DFT results

formula & space group & system & method & remark & result \\
\hline
Al$_{0.75}$In$_{1.25}$O$_3$ & R$\bar{3}$c & random alloy & hybrid DFT (HSE06) & - & calculated band gap with SOC 3.57 eV \\
Cs$_3$CdCl$_5$ & I4/mcm & (101) surface, top layer half a layer of Cl, then Cs & r2SCAN+rVV10 & - & surface energy per unit area 0.2 J m⁻² \\
delafossite AgInO$_2$ & R$\bar{3}$m & vacant O site ($\mathrm{Va_{O}}$) & r2SCAN with HSE06 band edges & further charges may be stable & number of unpaired electrons in the +1 charge state 1; number of unpaired electrons in the 0 charge state 0.00 \\
Ba$_4$Ti$_3$O$_{10}$ & Fmm2 & vacant Ba site ($\mathrm{Va_{Ba}}$), growth environment most conducive to this defect, lattice site 8c (0, 0.2, 0.0) & r2SCAN with HSE06 band edges & further charges may be stable & formation energy with the Fermi level at midgap 1.18 eV \\
NiIr2F9 & P321 & (01-12) surface, ending in IrF3 over F & DFT (r2SCAN) & - & surface energy per unit area 0.6 J m⁻² \\
YAgMgF$_6$ & P4$_2$nm & vacant F site ($\mathrm{Va_{F}}$), Wyckoff position 4c at (0.17, 0.17, 0.51) & hybrid DFT (HSE06) & further charges may be stable & (+1/−1) transition level above the valence band 3.12 eV; (+1/−1) transition level below the conduction band 1.81 eV \\
CaZrGeO$_5$ & P$\bar{1}$ & (100) surface, top layer Ca, then O, from the bulk band edges & hybrid DFT (HSE06) & - & valence band maximum below the vacuum level 5.4 eV \\
α-Bi$_2$Mo$_3$O$_{12}$ & - & vacant Bi site ($\mathrm{Va_{Bi}}$), on the 4e position, fractional coordinates 0.09, 0.13, 0.42 & hybrid DFT (HSE06) & further charges may be stable & (+2/+1) double donor level above the valence band 0.78 eV; (+2/+1) double donor level below the conduction band 2.91 eV; (+1/−3) transition level above the valence band 1.23 eV; (+1/−3) transition level below the conduction band 2.45 eV \\
ZnSiAsP & I2$_1$2$_1$2$_1$ & O atom occupying a P lattice site ($\mathrm{O_{P}}$) & r2SCAN with HSE06 band edges & further charges may be stable & (+1/−1) transition level above the valence band 1.32 eV; (+1/−1) transition level below the conduction band 0.49 eV \\
LiAuF$_4$ & C2/c & vacant Li site ($\mathrm{Va_{Li}}$) & r2SCAN with HSE06 band edges & further charges may be stable & number of unpaired electrons in the 0 charge state 1; number of unpaired electrons in the -1 charge state 0.00 \\
Ba$_2$Mn$_3$Sb$_2$O$_2$ & I4/mmm & (001) surface, top layer half a layer of Ba, then MnO$_2$ and, on the other side, top layer half a layer of Ba, then Sb & DFT (r2SCAN) & - & average surface energy 0.87 J m⁻²; directionally averaged mean tensile surface stress f 0.2 N/m \\
Gd$_3$BiO$_7$ & P$\bar{1}$ & - & DFT (r2SCAN) & - & magnetic moment 0.0 μ_B/atom \\
MnAu2 & I4/mmm & (101) surface, ending in Mn over Au and, on the other side, ending in Au over Au & DFT (r2SCAN) & - & average surface energy 1.35 J m⁻²; directionally averaged mean tensile surface stress f 1.0 N/m \\
TaNiS$_5$ & Cmcm & (041) surface, top layer S, then half a layer of Ni and S & r2SCAN+rVV10 & - & half the trace of the surface stress tensor (tensile positive) -0.4 N/m \\
Ba$_3$Ga$_2$Al$_3$ & P6$_3$/mmc & (10$\bar{1}$1) surface, top layer half a layer of Ba, then Ba and Al & DFT (r2SCAN) & - & half the trace of the surface stress tensor (tensile positive) 0.6 N/m \\
BaMg4Ge3 & P4/mmm & (001) surface, ending in half a plane of Ba over Ge & DFT (r2SCAN) & - & outward relaxation of surface Ba atoms relative to the slab center -0.02 Å \\
pseudocubic Si$_3$P$_4$ & P$\bar{4}$3m & vanadium atom occupying a Si lattice site & r2SCAN with HSE06 band edges & - & number of unpaired electrons in the 0 charge state 1 \\
baddeleyite-type NbON & - & H interstitial defect ($\mathrm{H_{i}}$), in the growth environment that most promotes this defect & r2SCAN with HSE06 band edges & - & formation energy at the VBM for charge state +1 -0.81 eV; formation energy at the VBM for charge state 0 1.94 eV; formation energy at the VBM for charge state -1 4.69 eV \\
Mg$_2$ZnO$_3$ & Cmc2$_1$ & Li atom occupying a Zn lattice site ($\mathrm{Li_{Zn}}$) & hybrid DFT (HSE06) & further charges may be stable & (0/−1) acceptor level above the valence band 0.86 eV; (0/−1) acceptor level below the conduction band 3.44 eV \\
Mg$_3$Cu$_2$Zn$_2$P$_4$ & P$\bar{3}$m1 & (10$\bar{1}$1) surface, top layer Mg, then Cu, P and P & DFT (r2SCAN) & - & WF 3.3 eV \\
η-AuSn4 & Ccce & (001) surface, ending in 2 Sn over Au & DFT (r2SCAN) & - & half the trace of the surface stress tensor (tensile positive) 0.1 N/m \\
CrSnGeO$_6$ & P4$_2$nm & (110) surface, top layer 2 O, then O & r2SCAN+U & - & half the trace of the surface stress tensor (tensile positive) 1.1 N/m \\
Sr$_6$Al$_7$O$_{16}$ & I$\bar{4}$3d & (110) surface, top layer half a layer of O, then Sr$_2$Al, 2 O, Sr, AlO, SrO$_2$, O, Al, Al$_2$O$_4$, Al, O, SrO$_2$, AlO, Sr, 2 O, Sr$_2$Al, 2 O and Sr & DFT (r2SCAN) & - & WF 2.7 eV \\
Y$_3$In$_5$ & Cmcm & (111) surface, top layer In, then In and Y & DFT (r2SCAN) & - & half the trace of the surface stress tensor (tensile positive) 1.2 N/m \\